Calculated properties

When the reaction Ru(cod)(CO)3* + O* → Ru(cyclo[CCH2CH2CHCHCH2CH2CH])(CO)3* + OH* on Ru(0001) precovered with 7.5 O per nm² (1.59 nm² cell, cod: 1,5-cyclooctadiene) is calculated with harmonic transition-state theory on r2SCAN+rVV10//rev-vdW-DF2 (remark: the same calculation in rev-vdW-DF2 missed its lab check on clean surfaces' barriers; a ligand is bound by another atom than usual; may be too fast, as any rise to the separated fragments isn't counted), the log10 of the forward rate constant in site⁻¹ s⁻¹ at 200 °C and unit coverages is -4.9, the log10 of the forward rate constant in site⁻¹ s⁻¹ at 300 °C and unit coverages is -1.7 and the log10 of the forward rate constant in site⁻¹ s⁻¹ at 400 °C and unit coverages is 0.5.

We ran harmonic transition-state theory on optB88-vdW//rev-vdW-DF2 on the reaction CH3OH* → CH3O* + H* on Ir(211) precovered with 1.6 (MeCp) per nm² (1.82 nm² cell) (remark: the same calculation in rev-vdW-DF2 missed its lab check on clean surfaces' barriers) and found that its base-10 logarithm of the forward reaction rate constant in s⁻¹ at 200 °C is 9.8, its base-10 logarithm of the forward reaction rate constant in s⁻¹ at 300 °C is 10.3, its base-10 logarithm of the forward reaction rate constant in s⁻¹ at 400 °C is 10.7 and its log10 k_b (s⁻¹ per site, unit coverages) at 300 °C is 3.3.

When the reaction RhCp(CO)2* → Rh(cyclo[CCHCHCHCH])(CO)2* + H* on Rh(211) precovered with 1.7 (Cp) per nm² (lateral cell area: 1.78 nm²) is calculated with harmonic transition-state theory on rev-vdW-DF2 (remark: this method missed its lab check on clean surfaces' barriers; the layer rearranges into a higher form than its reference, and a lower one may exist; an adsorbate's ring lies on the surface, and has nearly left its metal; the search may have missed a lower arrangement of the layer; the barrier may be too low, as DFT didn't follow the whole path; DFT didn't follow the whole path; the saddle is mainly another motion than the bond's breaking; may be too fast, as any rise to the separated fragments isn't counted), the base-10 logarithm of the forward reaction rate constant in s⁻¹ at 200 °C is 7.5, the base-10 logarithm of the forward reaction rate constant in s⁻¹ at 300 °C is 8.6 and the base-10 logarithm of the forward reaction rate constant in s⁻¹ at 400 °C is 9.3.